crystal & space group & functional & lowest direct band-to-band transition energy minus band gap in DD-r2SCANH [eV] \\
\hline
Li$_{3}$CdZn$_{2}$In$_{3}$As$_{3}$P$_{3}$ & Pmm2 & DD-r2SCANH with spin-orbit coupling & 0.00 \\
ordered Na$_{0.5}$Li$_{0.5}$SnBr$_{1.5}$Cl$_{1.5}$ & R3 & DD-r2SCANH with spin-orbit coupling & 0.02 \\
LiMgScWN$_{4}$ & Pc & DD-r2SCANH with spin-orbit coupling & 0.40 \\
ZnAl$_{2}$SnN$_{4}$ & Pc & DD-r2SCANH with spin-orbit coupling & 0.00 \\
BaGa2SiS6 & P1 & DD-r2SCANH with spin-orbit coupling & 0.14 \\
ZnAlON & Pna2$_{1}$ & DD-r2SCANH with spin-orbit coupling & 0.01 \\
ordered Mg$_{0.8}$Hg$_{0.2}$S & R3m & DD-r2SCANH with spin-orbit coupling & 0.00 \\
NaNbO3 & Pmc21 & DD-r2SCANH with spin-orbit coupling & 0.00 \\
TiWMoO$_{8}$ & P2$_{1}$ & DD-r2SCANH with spin-orbit coupling & 0.03 \\
Tl$_{5}$TiF$_{9}$ & Pmc2$_{1}$ & DD-r2SCANH with spin-orbit coupling & 0.04 \\
RaHfO$_{3}$ & Pm$\bar{3}$m & DD-r2SCANH with spin-orbit coupling & 0.00 \\
MgIn$_{4}$P$_{4}$Te & R3m & DD-r2SCANH with spin-orbit coupling & 0.00 \\
ordered Mg$_{0.8}$Cd$_{0.2}$S & I$\bar{4}$m2 & DD-r2SCANH with spin-orbit coupling & 0.00 \\
Lu$_{4}$In$_{2}$O$_{9}$ & P$\bar{3}$c1 & DD-r2SCANH with spin-orbit coupling & 0.02 \\
BeP$_{2}$ & P2$_{1}$/c & DD-r2SCANH & 0.03 \\
K3TaNb2B6O18 & Pc & DD-r2SCANH with spin-orbit coupling & 0.06 \\